{"formula": "1T-PdS2", "xc": "rVV10", "electronic DOS in a window of about ±0.2 eV centered on the Fermi energy [states/eV per atom]": 0.335, "⟨vF⟩ [10⁵ m/s]": 3.942}
{"formula": "C49 HfGe2", "case": "(001) in-plane biaxial strain of +1.5%", "xc": "DFT (PBEsol)", "electronic DOS in a window of about ±0.2 eV centered on the Fermi energy [states/eV per atom]": 0.272, "E_strain [meV per atom]": 4.722, "average in-plane stress (tensile positive) [GPa]": 2.840}
{"formula": "AlNbMo4", "sg": "P-3m1", "xc": "r2SCAN+rVV10", "electronic DOS in a window of about ±0.2 eV centered on the Fermi energy [states/eV per atom]": 0.763}
{"formula": "Ca6PtAg", "sg": "Amm2", "xc": "HSE06 hybrid DFT", "electronic DOS in a window of about ±0.2 eV centered on the Fermi energy [states/eV per atom]": 0.602}
{"formula": "MgTi2C", "sg": "P6_3/mmc", "xc": "revTPSS", "electronic DOS in a window of about ±0.2 eV centered on the Fermi energy [states/eV per atom]": 0.756}
{"formula": "ScPtCuIn", "sg": "F-43m", "xc": "r2SCAN meta-GGA", "electronic DOS in a window of about ±0.2 eV centered on the Fermi energy [states/eV per atom]": 0.480, "⟨vF⟩ [10⁵ m/s]": 5.980, "orientationally averaged unscreened plasma frequency [eV]": 5.262, "orientation-averaged ρλ product [10⁻¹⁶ Ω m²]": 11.34}
{"formula": "MoZn3", "sg": "Pmm2", "xc": "mBEEF", "electronic DOS in a window of about ±0.2 eV centered on the Fermi energy [states/eV per atom]": 0.347, "⟨vF⟩ [10⁵ m/s]": 4.380}
{"formula": "rutile IrO2", "case": "(110)-plane biaxial strain: -3.6%, cell clamped out of plane", "xc": "r2SCAN meta-GGA", "electronic DOS in a window of about ±0.2 eV centered on the Fermi energy [states/eV per atom]": 0.429, "orientationally averaged unscreened plasma frequency [eV]": 4.096, "orientation-averaged ρλ product [10⁻¹⁶ Ω m²]": 11.74, "E_strain [meV per atom]": 78.50, "average in-plane stress (tensile positive) [GPa]": -36.18}